Computed values

Formula, Space group, System, Method, Remark, Result
CsBrF2, Pnnm, at 4 GPa, r²SCAN, -, maximum first-shell F–neighbour separation r_max 1.965 Å; relative volume change -21.54 %
CCl2F2, Fdd2, -, r²SCAN+D3(BJ), -, maximum first-shell F–neighbour separation r_max 1.335 Å
BaAsF, Cmcm, -1% biaxial strain in the (001) plane, r²SCAN, -, maximum first-shell F–neighbour separation r_max 2.649 Å; (001) out-of-plane strain 0.387 %
LaGeN2F, Cmcm, -2.4% uniaxial strain along [100], HSE, -, maximum first-shell F–neighbour separation r_max 3.204 Å; mean transverse strain ε_trans 0.421 %
AsPO2F6, P-1, at 2 GPa, r²SCAN+D3(BJ), -, maximum first-shell F–neighbour separation r_max 1.729 Å; relative volume change -8.899 %
NiO2F2, P-1, -1.2% uniaxial strain along [010], r²SCAN+rVV10, -, maximum first-shell F–neighbour separation r_max 1.949 Å; mean transverse strain ε_trans 0.362 %
Ca2PF, Pmmn, +2% biaxial strain in the (001) plane, HSE, -, maximum first-shell F–neighbour separation r_max 2.469 Å; (001) out-of-plane strain -1.643 %
NOF, P212121, -, rVV10, -, maximum first-shell F–neighbour separation r_max 1.847 Å
SeOF2, Pca21, at 4 GPa, r²SCAN+D3(BJ), -, maximum first-shell F–neighbour separation r_max 1.752 Å; relative volume change -14.62 %
ZnK3F6, P-1, +1.5% biaxial strain in the (001) plane, r²SCAN, -, maximum first-shell F–neighbour separation r_max 1.953 Å; (001) out-of-plane strain -2.224 %
W2OF8, C2/m, -, r²SCAN+rVV10, -, maximum first-shell F–neighbour separation r_max 2.086 Å
F, C2/m, at 4.5 GPa, r²SCAN+D3(BJ), doubtful, maximum first-shell F–neighbour separation r_max 1.397 Å; relative volume change -22.22 %
AgVF6, C2/m, +2% uniaxial strain along [010], GGA-PBEsol, -, maximum first-shell F–neighbour separation r_max 1.794 Å; mean transverse strain ε_trans -1.043 %
RbKBr2F2, Cmcm, +1.5% biaxial strain in the (100) plane, r²SCAN, -, maximum first-shell F–neighbour separation r_max 2.850 Å; (100) out-of-plane strain -0.948 %
Rb4I3BrF4, Amm2, -, r²SCAN, -, maximum first-shell F–neighbour separation r_max 2.949 Å
PtNO2F6, Cmmm, at 6 GPa, r²SCAN+D3(BJ), -, maximum first-shell F–neighbour separation r_max 1.890 Å; relative volume change -13.83 %
AlMnF5, Immm, +1.6% biaxial strain in the (100) plane, HSE, -, maximum first-shell F–neighbour separation r_max 2.061 Å; (100) out-of-plane strain -0.735 %
Ca4TeSeF4, Cmmm, +1% biaxial strain in the (001) plane, HSE, -, maximum first-shell F–neighbour separation r_max 2.346 Å; (001) out-of-plane strain -0.790 %